When interstitial H next to interstitial O in bixbyite In2O3 in Ia-3 (charge 0, spin 1/2, about C1 symmetry, nucleus: In with 7 O at 2.16 to 2.39 Å and 1 H at 2.43 Å, 2.18 Å from the atom with the most spin) is calculated with PBEsol on HSE06 geometries (remark: this charge is never the stable one; the isotropic part lacks core polarization), the isotropic hyperfine coupling constant a_iso for ¹¹⁵In is -123 MHz and the ¹¹⁵In dipolar hyperfine coupling T (A∥ = A_iso + 2T) is 3.32 MHz.
When a Mn dopant on a Ga site in monoclinic GaInO4Zn in P2/m (Ga and Zn ordered in rows, charge 0, spin 2, about Cs symmetry, nucleus: In with 6 O at 2.14 to 2.25 Å, 3.63 Å from the atom with the most spin, mean of 2 alike) is calculated with DD-PBE0 on HSE06 geometries (remark: the isotropic part lacks core polarization), the isotropic hyperfine coupling constant a_iso for ¹¹⁵In is 9.40 MHz and the ¹¹⁵In dipolar hyperfine coupling T (A∥ = A_iso + 2T) is 0.74 MHz.